Within HISS, interstitial H near the interface of GeO2 on Ge(001) (7.7 Å into the Ge from interface 2, bonded to 2 Ge at charge +1, bonded to 1 Ge at charge -1) (remark: one site in one model; a metastable level in HSE06; the same calculation in HSE06 missed its lab check) is found to have a trap energy ET − EV for the +1/0 transition, referenced to the Ge valence band of 0.66 eV.